Calculated properties

Compound & Space group & System & Theory & Remark & Result \\
\hline
ordered AlSb$_{0.125}$As$_{0.875}$ & F$\bar{4}$3m, cubic & substitutional Co impurity at the Al site (Co$_{Al}$), ordered alloy, 16e Wyckoff site, As3Sb1 coordination, average bond length 2.49 Å, chemical potentials of the pure elements & HSE06 & a hybrid suits this metal reservoir poorly; not checked against measurements & midgap formation energy 1.14 eV; favoured charge state with the Fermi energy at the middle of the band gap -1 e; E$_{f}$(q = 0, E$_{F}$ = E$_{VBM}$) 1.48 eV; E$_{f}$(q = -1, E$_{F}$ = E$_{VBM}$) 1.97 eV \\
SiCl$_{3}$ adsorbate on Rh(100) & - & - & RPBE//rev-vdW-DF2 & the same calculation in rev-vdW-DF2 missed its lab check; some starts fell apart, so it may be short-lived & formation energy relative to HCl(g), SiH$_{4}$(g) and H$_{2}$(g) -2.93 eV \\
reaction Ti(CH$_{3}$CH(CH$_{3}$)O)4* → Ti(CH$_{3}$CH(CH$_{3}$)O)3* + CH$_{3}$CH(CH$_{3}$)O* on Si-terminated C54-TiSi$_{2}$(111) precovered with 7.7 Cl per nm² & - & 1.82 nm² surface supercell & harmonic transition-state theory on optB88-vdW//rev-vdW-DF2 & the same calculation in rev-vdW-DF2 missed its lab check on clean surfaces' barriers; the surface itself rearranges; the layer rearranges into a higher form than its reference, and a lower one may exist; may include a further rebuilding of the surface; any barrier to entering the layer is left out; may be too fast, as any rise to the separated fragments isn't counted & log10 of the unblocked reaction probability per gas-surface encounter at 300 °C (no blocking by the layer) -9.7 \\
Sr:Hf$_{0.5}$Zr$_{0.5}$O$_{2}$ in the antipolar Pbca phase, 3.12 cation% Sr, with compensating V_O on 1.56% of O sites & - & +1% biaxial strain relative to the polar phase's (001) plane, lowest-energy orientation for this phase, one Zr$_{16}$Hf$_{15}$SrO$_{63}$ SQS cell & LDA & not checked against measurements & calculated band gap (counting any defect levels) 3.92 eV \\
amorphous phase of In-Ga-Zn-O with 5:1:6 cation stoichiometry & - & O atom (bonded to 2 In and 2 Zn; 3.62 Å from the defect) at interstitial H (charge +1; as a hydroxyl; nearest metals Zn at 2.5 Å, Zn at 2.5 Å, Zn at 2.5 Å, Zn at 2.6 Å and Zn at 2.8 Å) & LAK on r²SCAN geometries & such values missed their lab check; a learned potential made the glass; includes a lasting rearrangement of the glass & ¹⁷O quadrupole coupling C_Q (eQV_zz/h) 4.14 MHz \\
the reaction HfCpCl3* → Hf(cyclo[CCHCHCHCH])Cl3* + H* on Hf/N-terminated HfN(100) & - & - & rev-vdW-DF2 & this method missed its lab check & E$_{a}$ from the adsorbed reactant 1.00 eV; E$_{TS}$ − E(gas-phase reactant) -2.48 eV \\
Si-Si bond scission by HF(aq) in SiF$_{3}$-Si(SiH$_{3}$)$_{2}$GeH$_{3}$ (a molecular model of SiGe) & - & 3 additional explicit water molecules, 1 M etchant, associative mechanism & r²SCAN-D4/SMD//B3LYP-D4 & this method missed its lab check; B3LYP-D4 and ωB97M-V disagree, so the saddle may be misplaced & largest free energy barrier at 25 °C measured from the reactants or any preceding minimum 82.4 kJ mol⁻¹; log₁₀(k$_{TST}$/s⁻¹) per bond (25 °C, [etchant] = 1 M) -1.6 \\
AcBbA BcCaB-stacked bilayer Ga$_{2}$Te$_{3}$ (α-In$_{2}$Se$_{3}$ structure) with the tetrahedral sides facing each other & - & stacking written from the bottom layer up, anion sites capitalized & rev-vdW-DF2 & not checked against measurements; rough, as the gap is nearly or fully closed; a layer's own planes slip at some shifts, so it may keep its form only by symmetry & electrostatic potential jump from the vacuum below to the vacuum above -13.1 mV; interlayer shear mode (SM) frequency for rigid layers 11.2 1/cm; ω$_{LBM}$ (rigid layers) 18.7 1/cm; V$_{top}$ − V$_{bottom}$ (mean electrostatic potential at each layer's atoms) -17.3 mV \\
a single Os adatom on Ir(100) & - & - & RPBE & the same calculation in r2SCAN+rVV10 missed its lab check on metal adatoms & energy of adsorption from the free atom (negative for stable adsorption) -6.268 eV \\
interstitial oxygen near the Si(001)/SiO$_{2}$ interface (model 3) & - & 0.1 Å into the Si from interface 1, bonded to 2 Si when charged 0 and to 2 Si when charged -2, Fermi level set to the Si valence-band maximum, relative to O$_{2}$ molecules & r²SCAN & one site in one model; not checked against measurements & formation energy of the 0 charge state -4.06 eV \\
cyclo[C(CH$_{3}$)(SiCl$_{3}$)CHCHCHCH] on ZrSi$_{2}$(021), Si-terminated, axes c < a < b & - & - & detailed balance with unit sticking on rev-vdW-DF2 & this method missed its lab check on binding energies & log10 k$_{des}$ (s⁻¹) at 200 °C 7.1; log10 k$_{des}$ (s⁻¹) at 300 °C 9.2; log10 k$_{des}$ (s⁻¹) at 400 °C 10.5 \\
amorphous oxide of In and Zn in the atomic ratio 2:1 & - & metal atom (of those within 4 Å) whose 1s level changes most at interstitial H (charge +1) & HSE06 on r²SCAN geometries & such values missed their lab check; a learned potential made the glass; some sites aren't minima in HSE06; some sites include a lasting rearrangement of the glass & average absolute value of e²qQ/h (C_Q) for ⁶⁷Zn at 14 such sites occupied by zinc 26.7 MHz; min abs(C_Q) of ⁶⁷Zn over 14 sites where the atom is Zn 12.0 MHz; largest absolute ⁶⁷Zn NQCC (C_Q) of 14 sites with Zn in that position 50.3 MHz; 1σ variation over 14 Zn sites in the unsigned ⁶⁷Zn NMR quadrupolar coupling C_Q 10.5 MHz; average absolute quadrupolar coupling constant C_Q of Zn-67, 9 sites bonded to 4 O 26.9 MHz; average absolute quadrupolar coupling constant C_Q of Zn-67, 4 sites bonded to 5 O 20.5 MHz \\
OsAl & Pm-3m & free-standing 1.05 nm thick (100) film, 7 atomic layers, both faces Al-terminated, 300 K, current along [010] & RPBE on rescaled r²SCAN geometries & not checked against measurements & ballistic Landauer conductance per width 12.2 G₀/nm; specific ballistic conductance G$_{b}$/A 0.890 ×10¹⁵ S/m²; Sharvin conductance per unit area relative to the bulk value 0.722; ratio of electrical conductivity to that of the bulk for a common constant relaxation time 0.537 \\
solid Ti(C8H14NO2)2(OtBu)2 (C8H14NO2 has SMILES CC1(C)COC(C(C)(C)[O-])=N1) & - & hypothetical molecular crystal built by substitution in the Zr analogue's structure, P21/c, 4 f.u. in the primitive cell, crystallographic disorder replaced by an ordered arrangement & r²SCAN+rVV10//rev-vdW-DF2 & the same calculation in rev-vdW-DF2 missed its lab check on differences between like compounds & E$_{sub}$ (no ZPE or thermal corrections) 140.7 kJ mol⁻¹; enthalpy of sublimation at 298 K, estimated as the static sublimation energy minus 2RT 135.7 kJ mol⁻¹ \\
BN & F$\bar{4}$3m, cubic & C–vacancy complex (C$_{N}$–V$_{N}$), charge +1, spin 1/2, about Cs symmetry, nucleus: B with 4 N at 1.55 to 1.60 Å, 2.41 Å from the atom with the most spin & DD-PBE0 on HSE06 geometries & - & ¹¹B Fermi contact term A$_{iso}$ 5.53 MHz; axial part b of the boron-11 hyperfine tensor (where A∥ = a + 2b) 0.90 MHz; ¹¹B quadrupolar coupling constant C$_{Q}$ 0.66 MHz; Voronoi atomic spin population ρ 0.007 electrons \\
SiHI2 adsorbed on Si-terminated tetragonal MoSi2(112) precovered with 3.6 (Cp) per nm² & - & 1.65 nm² surface supercell & rev-vdW-DF2 & the layer rearranges into a higher form than its reference, and a lower one may exist; the search may have missed a lower arrangement of the layer & shortest I–Si bond length between adsorbate and surface 3.00 Å; shortest bond from adsorbate Si to surface Si 2.43 Å; maximum I-Si bond length within the adsorbate 2.55 Å; d_Si–H of the adsorbed species 1.50 Å \\